Simulation summary

According to HISS, Cr$_{2}$TaNbC$_{4}$ [Imma] (Imma configuration, 62% heteroatomic pairs) (remark: not the ground state; doubtful: it includes the strain energy of another functional's geometry) has a configurational energy (P2/m ordering taken as zero) of 18.58 meV/atom. According to r²SCAN, ZnMoF6 [P4/mmm] (P4/mmm order with 67% unlike pairs) has an average volume per atom of 16 Å³/atom.